Simulation summary

SiClF adsorbed on Si-terminated NbSi2(10-12) | rev-vdW-DF2 | shortest bond from adsorbate Si to surface Nb 2.51 Å | shortest bond from adsorbate Si to surface Si 2.61 Å | F-Si bond length within the adsorbate 1.61 Å | Si-Cl bond length within the adsorbate 2.07 Å